{"formula": "ZnBe4O5", "sg": "Pna2_1", "xc": "DFT-HSE06", "computed energy gap [eV]": 6.84}
{"formula": "Mn2TiO4(OH)2", "sg": "C2/m", "xc": "r²SCAN+U", "average volume per atom [Å3/atom]": 9.3}
{"formula": "Sc2OCl", "sg": "P3m1", "xc": "r²SCAN+rVV10", "average volume per atom [Å3/atom]": 16.3}
{"formula": "Sc3Hf3CoGa2", "sg": "P-62m", "xc": "DFT-PBE", "formation enthalpy [eV per atom]": -0.39}
{"formula": "Ti2Hg2C", "sg": "P63/mmc", "xc": "DFT-r2SCAN", "net magnetic moment μ [μB/atom]": 0.00}
{"formula": "Mg2AsN3", "sg": "Cc", "xc": "an optimally tuned hybrid with spin-orbit coupling", "computed energy gap [eV]": 4.16}
{"formula": "WO2Cl2", "sg": "Fmm2", "xc": "r²SCAN+rVV10", "average volume per atom [Å3/atom]": 20.6}
{"formula": "EuGaF5", "sg": "P2_1", "xc": "r²SCAN+rVV10", "remark": "the magnetic order is undecided", "site magnetic moment (max.) [μ_B]": 6.77, "magnetization [T]": 0.93, "FM stabilisation energy against the most favourable competing order [meV per magnetic atom]": 0.0}